DFT results

With r2SCAN on HSE06 geometries, we obtain for the complex formed by a molybdenum dopant on an indium site and a magnesium dopant on an indium site (Mo(In)–Mg(In)) in bixbyite indium oxide (space group #206) (charge +1, spin 1/2, on the In site with 6 O at a mean 2.18 Å and the In site with 6 O at a mean 2.19 Å, about C1 symmetry, nucleus: In with 6 O at 2.12 to 2.27 Å, 3.4 Å from the atom with the most spin) (remark: the isotropic part lacks core polarization) an indium-115 isotropic HFC constant of 266 MHz and an axial hyperfine parameter b for indium-115 (with A∥ = a + 2b) of 4.96 MHz. With DD-PBE0 on HSE06 geometries, we obtain for the complex formed by a vacancy on the oxygen sublattice and a vacancy on the oxygen sublattice (V(O)–V(O)) in IGZO (space group #10) (Ga and Zn ordered in rows, charge +1, spin 1/2, on the O site with 3 In and 1 Zn at a mean 2.12 Å and the O site with 3 In and 1 Zn at a mean 2.12 Å, about C2h symmetry, nucleus: In with 4 O at 2.17 to 2.26 Å, 3.3 Å from the atom with the most spin, mean of 2 alike) (remark: this charge is never the stable one; the isotropic part lacks core polarization) an indium-115 isotropic HFC constant of -320 MHz and an axial hyperfine parameter b for indium-115 (with A∥ = a + 2b) of 30.8 MHz.